- SiH3Cl* dissociation into SiH2Cl* and H* on Si-terminated CoSi2(111) with 9.9 preadsorbed Cl atoms per nm², A = 1.12 nm²: harmonic transition-state theory on optB88-vdW//rev-vdW-DF2 (remark: the same calculation in rev-vdW-DF2 missed its lab check on clean surfaces' barriers; the surface itself rearranges; the layer has a lower arrangement that the search missed; the layer rearranges into a higher form than its reference, and a lower one may exist; may include a further rebuilding of the surface; DFT didn't follow the whole path) log₁₀ of the forward rate constant kf (s⁻¹) at 200 °C -3.4, log₁₀ of the forward rate constant kf (s⁻¹) at 300 °C -0.9, log₁₀ of the forward rate constant kf (s⁻¹) at 400 °C 1.0
- CH3C(CH2)(CH3)NH2* dissociation to CH3C(CH)(CH3)NH2* + H* at the (0001) surface of cobalt: harmonic transition-state theory on RPBE//rev-vdW-DF2 log₁₀ of the forward rate constant kf (s⁻¹) at 200 °C 8.7, log₁₀ of the forward rate constant kf (s⁻¹) at 300 °C 9.5, log₁₀ of the forward rate constant kf (s⁻¹) at 400 °C 10.1, 300 °C reverse rate constant per site at unit coverages, log10(k/s⁻¹) 7.5